{"formula": "Sn3CSi12", "sg": "Fmm2", "xc": "r²SCAN", "mean atomic volume [Å3/atom]": 20.8}
{"formula": "Sr2ScSbO6", "sg": "P2_1/c", "xc": "HSE", "mean atomic volume [Å3/atom]": 13.0}
{"formula": "Zr3RuRh2", "sg": "P-3m1", "xc": "PET-OMAD-S (machine-learned potential)", "mean atomic volume [Å3/atom]": 17.1}
{"formula": "In5Ga3NAs7", "sg": "R3", "xc": "r²SCAN", "mean atomic volume [Å3/atom]": 22.6}
{"formula": "Pt2Au", "sg": "P-3m1", "xc": "PET-OMat-S (machine-learned potential)", "mean atomic volume [Å3/atom]": 16.3}
{"formula": "HfTaS2Se2", "sg": "Cm", "xc": "optB88-vdW", "mean atomic volume [Å3/atom]": 22.2}
{"formula": "SrFeRhAs2", "sg": "I-4m2", "xc": "r²SCAN", "mean atomic volume [Å3/atom]": 19.1}
{"formula": "Hf2ZrTiSe8", "sg": "C2/m", "xc": "PET-OMAD-S+D3(BJ) (machine-learned potential)", "mean atomic volume [Å3/atom]": 21.7}